Simulation summary

| formula | space group | system | method | remark | surface energy per unit area [J m-2] | lab value |
|---|---|---|---|---|---|---|
| S2Ti | #122 | (110) slab, 7.6 Å slab | DFT-PBE | doubtful: it includes the strain energy of another functional's geometry | -0.11 | - |
| PtS | #131 | (101) slab, 9.0 Å slab | PET-OMat-S (machine-learned potential) | - | 0.81 | - |
| InS | #58 | (010) slab, 16.0 Å slab | DFT-PBE | - | 0.76 | - |
| Al2CuRu | #67 | (110) slab, 6.4 Å slab | DFT-PBEsol | - | 1.85 | - |
| Cd3Mg3S3SeTe2 | #157 | (10-10) slab, 19.5 Å slab | RPBE | doubtful: it includes the strain energy of another functional's geometry | 0.21 | - |
| β-Li3Sb | - | (110) slab, 13.9 Å slab | DFT-PBE | - | 0.53 | - |
| Ag3PS4 | #31 | (100) slab, 3.8 Å slab | MACE-MPA-0 (machine-learned potential) | - | 0.33 | - |
| Heusler Cu2InSc | #225 | (110) slab, 6.8 Å slab | DFT-PBE | - | 1.25 | - |
| InO3Sc | #12 | (001) slab, 19.9 Å slab | PET-OMat-S (machine-learned potential) | - | 0.71 | - |
| Ge3SSeTe | Cm | (010) surface, 10.0 Å film | DFT-PBE | - | 0.21 | - |
| alpha-GeTe | #160 | (11-20) slab, 10.6 Å slab | DFT-PBE | - | 0.28 | - |
| GaSc | #221 | (110) slab, 14.2 Å slab | PET-MAD-S 1.6 (machine-learned potential) | - | 1.17 | - |
| CuO | #131 | (101) slab, 5.0 Å slab | DFT-PBEsol | - | 0.64 | - |
| rutile O2V | - | (001) slab, 7.0 Å slab | PET-OMat-S (machine-learned potential) | - | 1.52 | - |
| Ga2O3 | #148 | (11-20) slab, 7.6 Å slab | r²SCAN+D4 | - | 1.57 | - |
| Ag3Pd | Pm-3m | (111) surface, 11.8 Å film | AM05 | doubtful: it includes the strain energy of another functional's geometry | 1.04 | - |
| GeMgN2 | #156 | (11-20) slab, 9.7 Å slab | DFT-PBE | - | 1.04 | - |
| AuInPdPt | #25 | (110) slab, 7.1 Å slab | vdW-DF2 | - | 0.70 | - |
| Li9Bi2Sb | Immm | (001) surface, 14.0 Å film | DFT-r2SCAN | - | 0.54 | - |
| nickeline (NiAs) | P63/mmc | (10-10) surface, 6.3 Å film | r²SCAN+rVV10 | doubtful: it includes the strain energy of another functional's geometry | 1.20 | - |
| AsGaInSb | #156 | (11-20) slab, 8.5 Å slab | DFT-PBEsol | doubtful: it includes the strain energy of another functional's geometry | 0.32 | - |
| Pb3Se2SnTe2 | #12 | (100) slab, 21.6 Å slab | WC | doubtful: it includes the strain energy of another functional's geometry | 0.39 | - |
| AlAs3Ga2 | #44 | (100) slab, 10.2 Å slab | DFT-PBE | - | 0.62 | - |
| Ti4MoN5 | C2/m | (100) surface, 8.6 Å film | PET-MAD-S 1.6 (machine-learned potential) | - | 2.86 | - |
| MoW5 | #65 | (010) slab, 6.7 Å slab | DFT-PBEsol | - | 3.59 | - |
| YSc5N6 | C2/m | (100) surface, 4.9 Å film | DFT-PBE | - | 3.05 | - |
| CNa4O6Zr | #5 | (100) slab, 4.7 Å slab | DFT (LDA) | doubtful: it includes the strain energy of another functional's geometry | 0.65 | - |
| CNb | #216 | (110) slab, 8.6 Å slab | rev-vdW-DF2 | doubtful: it includes the strain energy of another functional's geometry | 2.22 | CNb (Fm-3m): mean surface energy 2.35 J/m² |
| AuCu4 | #166 | (10-11) slab, 4.6 Å slab | r²SCAN+rVV10 | doubtful: it includes the strain energy of another functional's geometry | 1.57 | Cu0.8Au0.2 (alloy): mean surface energy 1.16 J/m² (1123 K) |
| CMg2OSr | #156 | (11-20) slab, 5.6 Å slab | DFT-PBEsol | - | 1.02 | - |
| Co3V | #139 | (100) slab, 5.2 Å slab | rev-vdW-DF2 | doubtful: it includes the strain energy of another functional's geometry | 3.24 | - |
| zinc-blende AsGa | - | (110) slab, 4.0 Å slab | SCAN | doubtful: it includes the strain energy of another functional's geometry | 0.57 | surface energy 0.86 J/m² (zinc-blende, (110) face) |